Simulation summary

crystal & system & theory & remark & Ru 3d5/2 binding energy shift relative to the substrate peak [eV] & initial-state contribution to the Ru 3d5/2 core-level shift relative to the substrate peak [eV] & Ru 3d5/2 core-level shift from the substrate line (final-state part only) [eV] \\
\hline
clean (110) surface of RuAl & surface Ru atom (bonded to 6 Al and 4 Ru, and to 2 Cl and Mo of the adsorbate; 0.4 Å above the adsorbate-free surface's top heavy atom) beside intact adsorbed MoOCl4, surface concentration Γ = 1.00 nm⁻² & r2SCAN ΔSCF on r2SCAN+rVV10 geometries & its lab check passed, but had no case like this; at best metastable, as a reacted form is lower & 0.55 & 0.75 & -0.20 \\